{"compound": "an As dangling bond (backed by one As, one Ga and one In) near the interface of Al2O3 on As-terminated In0.5Ga0.5As(001)", "system": "1.4 Å into the In0.5Ga0.5As from interface 2, the lower As-terminated (001) face of In0.5Ga0.5As against Al2O3, total charge 0, reaction: As-H → H in one of that atom's back bonds", "method": "DFT-HSE06", "remark": "one path at one site in one model; the bonds that change differ from those named; the reactants have a lower arrangement; not checked against measurements", "energy of the initial state relative to the neutral passivated site alone [eV]": 0.33}